crystal; space group; system; theory; remark; result
Hg2InLiS4; I-4, #82; -; DFT (PBEsol); -; electron band mass 0.14 m0
TmAl3; Pm-3m; -; r2SCAN meta-GGA; -; "N(E) within ~0.4 eV of EF 1.199 states/eV per atom; spin polarization near the Fermi level -76.17 %; max. atomic spin moment ms 1.548 μB"
Cu4Sn2BiSb; P-6m2; 1 + 1 superlattice; DFT (PBEsol); -; N(E) within ~0.4 eV of EF 0.377 states/eV per atom
Cs2H2Pt; I4/mmm, #139; -; DFT (PBEsol); doubtful; harmonic average of the effective mass of holes over crystal directions 1.038 m0
Ba4PPb; P4/mmm, #123; -; DFT (PBEsol); -; B0 25 GPa
ReAuGa2; Pmma; -; DFT (PBEsol); -; ΔEf 0.1 eV atom⁻¹
CrMoP2; P-3m1, #164; 1 + 1 superlattice; DFT (PBEsol); -; N(E) within ~0.4 eV of EF 0.551 states/eV per atom
CuMnNaTe2; P3m1, #156; -; PBEsol0; -; max. atomic spin moment ms 4.464 μB